compound	symmetry	theory	E_form [eV per atom]
Tl2PaZr2Se6	C2/m	r2SCAN+rVV10	-1.3
Mn3Fe2V(PO4)6	P1	r2SCAN+U	-2.3
Mn4SnSb3	P-6m2	r²SCAN	-0.2
K2NdTmS4	P2/m	r2SCAN+rVV10	-2.2